r²SCAN molecular dynamics gives the recoil ejection of Hf from the surface of aminated monoclinic HfO2(001), with 3.8 bridging NH2 and 3.8 bridging OH per nm² (kick along the outward normal to the Hf atom, which has 5 Hf-O and 1 Hf-N bonds to the surface and lies 2.15 Å below the highest atom, 1.06 nm² cell at 0 K) (remark: not checked against measurements) an estimated outward translational kinetic energy of emitted HfO(NH2)(OH) far from the surface, given a recoil of 19.91 eV of 7.36 eV and an estimated outward translational kinetic energy of emitted HfO(NH2)(OH) far from the surface, given a recoil of 33.18 eV of 18.96 eV.